Calculated properties

Zn solute atom in the Σ9 (114)/[1-10] symmetric tilt GB of face-centred cubic Ir, substitutional at the most compressed Ir site, one solute per 1.25 nm²; r2SCAN meta-GGA (remark: this method missed its lab check); dopant or impurity segregation energy, bulk Ir substitutional site as zero (negative if trapped): 0.03 eV